{"compound": "ordered ZrSe0.5Te1.5", "space_group": "P-3m1, No. 164", "system": "ordered, space group P-3m1, 20% unlike pairs", "method": "PBE+D3(BJ)", "computed band gap [eV]": 0.00}
{"compound": "ordered BeTe0.25Se1.75", "space_group": "F-43m, No. 216", "method": "PBE+D3(BJ)", "computed band gap [eV]": 0.00}
{"compound": "Sr3Ru2SnO9", "space_group": "Cmmm", "system": "+0.75% biaxial strain in the (001) plane", "method": "DFT-PBEsol", "computed band gap [eV]": 0.00}
{"compound": "Ca1 Cl1 F1", "space_group": "P4/nmm, No. 129", "system": "fixed SrFCl cell", "method": "HSEsol", "computed band gap [eV]": 6.38}
{"compound": "MgCd2O3", "space_group": "P3m1", "system": "at 16 GPa", "method": "DFT-PBEsol", "remark": "doubtful: the gap is so narrow that the bands may be crossed or inverted", "computed band gap [eV]": 0.14}
{"compound": "Pb2Nb2O7", "space_group": "Fd-3m", "system": "-1.6% biaxial strain in the (001) plane", "method": "HSE06@PBE", "computed band gap [eV]": 2.43}
{"compound": "Cd4Te3Se", "space_group": "P-43m", "system": "+3.6% shear strain between [001] and [110]", "method": "HSE06@PBE", "computed band gap [eV]": 1.22}
{"compound": "rhombohedral cadmium metastannate", "measured": "band gap = 3.07 eV (ilmenite)", "method": "PBE0@PBE", "computed band gap [eV]": 3.54}
{"compound": "cubic tungsten trioxide", "system": "biaxial ε∥ = +0.75%, (110) plane", "measured": "unstrained WO3 (phase not stated): band gap = 2.6 eV (direct)", "method": "GW (G₀W₀@PBE)", "computed band gap [eV]": 0.87}
{"compound": "Cu3 Pb1", "space_group": "P-6m2, No. 187", "method": "PBEsol+D3", "computed band gap [eV]": 0.00}
{"compound": "Be2 Ge1", "space_group": "Fm-3m, No. 225", "system": "biaxial ε∥ = +1.5%, (110) plane", "method": "DFT-PBEsol", "computed band gap [eV]": 0.00}
{"compound": "AlBN2", "space_group": "P3m1", "method": "PBE0@PBE", "computed band gap [eV]": 6.17}
{"compound": "ordered P2Se0.5S2.5", "space_group": "Cm, No. 8", "system": "pressurized to 1 GPa", "method": "PBEsol+D3(BJ)", "computed band gap [eV]": 0.00}
{"compound": "AlGaAs2", "space_group": "Pmc21", "method": "DFT-HSE06", "computed band gap [eV]": 1.78}
{"compound": "cubic cesium lead bromide", "method": "HSE06@PBE", "computed band gap [eV]": 2.14}
{"compound": "ordered InP0.75Sb0.25", "space_group": "P3m1, No. 156", "method": "HSE06+D3(BJ)-ATM", "computed band gap [eV]": 0.00}